First-principles data

| Formula | Symmetry | System | experimental value | Functional | Remark | Surface energy σ [J/m2] |
|---|---|---|---|---|---|---|
| CdHgSSe(11-20) surface | R3m, no. 160 | t_film = 6.5 Å | - | PET-OMat-S (machine-learned potential) | - | 0.2 |
| Ta2VC3(110) surface | I4/mmm, no. 139 | t_film = 4.4 Å | - | GGA-PBE | - | 1.6 |
| PdNiGe | Pmn21 | (100) surface, 3.9 Å film | - | GGA-PBEsol | - | 1.6 |
| dibarium nitride (Ba2N) | R-3m, no. 166 | (11-20) face, t_film = 10.1 Å | - | r²SCAN+D3(BJ)+SOC | doubtful: it includes the strain energy of another functional's geometry | 0.4 |
| 9R-ZnS | R3m | (11-20) surface, 7.5 Å film | - | SevenNet-l3i5 (machine-learned potential) | - | 0.4 |
| tetragonal gamma-lithium aluminate(001) surface | - | t_film = 4.7 Å | - | PET-MAD-S 1.6+D3(BJ) (machine-learned potential) | - | 2.0 |
| GaAlNAs(11-20) surface | P3m1, no. 156 | t_film = 5.3 Å | - | DFT-LDA | doubtful: it includes the strain energy of another functional's geometry | 0.6 |
| cesium tellurium iodide (Cs2TeI6) | Fm-3m, no. 225 | (111) face, t_film = 6.7 Å | - | SCAN | doubtful: it includes the strain energy of another functional's geometry | 0.1 |
| tetragonal tungsten disilicide(110) surface | I4/mmm, no. 139 | t_film = 11.4 Å | - | DFT-LDA | doubtful: it includes the strain energy of another functional's geometry | 2.6 |
| HfSe2 | P21/c | (001) surface, 12.9 Å film | - | GGA-PBE | doubtful: it includes the strain energy of another functional's geometry | 0.6 |
| Ru2PtNi(110) surface | Pmmm, no. 47 | t_film = 6.5 Å | - | GGA-PBEsol | - | 2.3 |
| Mn2ZnAl(110) surface | P4/mmm, no. 123 | t_film = 7.7 Å | - | DFT-LDA | doubtful: it includes the strain energy of another functional's geometry | 2.2 |
| delta′-dititanium nitride(110) surface | - | t_film = 7.3 Å | - | GGA-PBEsol | - | 3.0 |
| MnZnO2(11-20) surface | P-6m2, no. 187 | t_film = 7.1 Å | - | GGA-PBEsol | not the ground state | 0.9 |
| ordered Ta0.5Nb0.5Al3(010) surface | C2/m, no. 12 | t_film = 7.7 Å | - | MACE-MPA-0 (machine-learned potential) | - | 2.0 |
| V2MnCo(110) surface | P4/mmm, no. 123 | t_film = 4.0 Å | - | MACE-MPA-0 (machine-learned potential) | - | 2.1 |
| NbWGe2Si2(010) surface | Cm, no. 8 | t_film = 9.8 Å | - | PET-OMAD-S (machine-learned potential) | - | 2.3 |
| diiridium phosphide (Ir2P) | Fm-3m, no. 225 | (111) face, t_film = 9.7 Å | - | GGA-PBE | - | 1.8 |
| Ti2PtAu(110) surface | P4/mmm, no. 123 | t_film = 4.0 Å | - | GGA-PBEsol | - | 2.0 |
| C40 niobium disilicide(0001) surface | - | t_film = 4.4 Å | - | DFT-LDA | doubtful: it includes the strain energy of another functional's geometry | 2.4 |
| CsCl-type cesium iodide(110) surface | Pm-3m, no. 221 | t_film = 15.9 Å | - | PBE+D3(BJ) | doubtful: it includes the strain energy of another functional's geometry | 0.2 |
| ZrTiS2 | P4mm | (110) surface, 7.4 Å film | - | GGA-PBEsol | - | 0.7 |
| TaVRu2(110) surface | P4/mmm, no. 123 | t_film = 4.1 Å | - | r²SCAN | - | 2.8 |
| ZB indium phosphide(110) surface | - | t_film = 10.4 Å | surface energy 0.86 J/m² ((110) face, fracture surface energy) | revPBE | doubtful: it includes the strain energy of another functional's geometry | 0.5 |
| InGaAl2S6(010) surface | Cm, no. 8 | t_film = 3.7 Å | - | GGA-PBE | doubtful: it includes the strain energy of another functional's geometry | 0.4 |
| Pt2Mo-type VNi2 | Immm | (001) surface, 18.8 Å film | - | GGA-PBEsol | - | 3.1 |
| hcp copper(0001) surface | - | t_film = 6.2 Å | Cu (Fm-3m): mean surface energy 1.725 J/m² | EAM (force field) | - | 1.2 |
| AgPS3(010) surface | C2/m, no. 12 | t_film = 13.5 Å | - | GGA-PBEsol | - | 0.2 |
| beta-silicon nitride(0001) surface | - | t_film = 7.3 Å | Si3N4 (phase not stated): mean surface energy 1.8 J/m² (clean powder) | GGA-PBEsol | doubtful: it includes the strain energy of another functional's geometry | 2.9 |
| GaAlO3(11-20) surface | R3c, no. 161 | t_film = 9.9 Å | - | PBE+D3 | doubtful: it includes the strain energy of another functional's geometry | 2.0 |
| B19 MoIr | Pmma | (001) surface, 19.2 Å film | - | PET-OMAD-S (machine-learned potential) | - | 2.6 |
| InLiO(110) surface | P4/mmm, no. 123 | t_film = 10.4 Å | - | DFT-LDA | - | 0.6 |